SnTaS3Se (space group Pm), 2D sheet, 1L
functional: LDA+SOC
mean density of states in a window of roughly ±0.2 eV centred on EF: 0.403 states/eV per atom

cubic ZrN (001) surface, 11.4 Å thick
functional: optB86b-vdW
mean density of states in a window of roughly ±0.2 eV centred on EF: 0.360 states/eV per atom